Simulation summary

Within hybrid DFT (HSE06), an As vacancy close to the interface between Al2O3 and the As-terminated In0.5Ga0.5As(001) surface (3.8 Å into the In0.5Ga0.5As from interface 1, the upper As-terminated (001) face of In0.5Ga0.5As against Al2O3, site bonded to 2 Ga + 2 In) (remark: one site in one model; this method missed its lab check) is found to have an isotropic hyperfine coupling constant A_iso of the 69Ga nucleus with the most spin density, charge state +2 of 2166.6 MHz.